First-principles data

compound	space group	functional	remark	result
LaTe(100) on a PbBrF(001) substrate	-	r2SCAN+rVV10 with HSE06 band edges	this method failed a lab check: a barrier's change between two metals on one substrate	Φ_Bn -0.424 eV; Φ_Bp 3.68 eV
CuInS2(103) on top of Cu2HgGeS4(103)	-	r2SCAN+rVV10	-	work of separation per unit area 1.44 J m⁻²; minimum atom–atom distance between film and substrate 2.27 angstrom; dipole-induced potential shift at the interface 0.351 eV
Pm-3m LuPd(100) on I41/amd TiO2(112)	-	r2SCAN+rVV10	-	minimum atom–atom distance between film and substrate 2.11 angstrom; dipole-induced potential shift at the interface -1.75 eV
HfZr2N	Cmc21	r2SCAN+rVV10	-	adhesion energy per unit area on GaN(10−10) at the r²SCAN+rVV10 level 4.08 J m⁻²; γ_int with GaN(10−10) (r2SCAN+rVV10) 0.02 J m⁻²; W_ad/W_coh with GaN(10−10) (r²SCAN+rVV10) 1.01
Rb2Te(111)/CoCr2O4(111) junction	-	r2SCAN+rVV10 with HSE06 band edges	-	valence band offset E_v(film) − E_v(substrate) 0.294 eV; conduction band offset E_c(film) − E_c(substrate) -1.04 eV
Sb2Te3(0001)/SrZn2As2(0001) junction	-	r2SCAN+rVV10 with HSE06 band edges	-	valence band offset E_v(film) − E_v(substrate) -0.576 eV; conduction band offset E_c(film) − E_c(substrate) -1.45 eV
Cu3Sn(001) on top of triclinic HfZrO4(101) [baddeleyite (-101)]	-	r2SCAN+rVV10	this method failed a lab check: work of separation	work of separation per unit area 0.854 J m⁻²
C2/m Gd3BiO3(100) on Fm-3m BaO(100)	-	r2SCAN+rVV10	-	work of separation per unit area 0.811 J m⁻²; minimum atom–atom distance between film and substrate 2.19 angstrom; dipole-induced potential shift at the interface 2.42 eV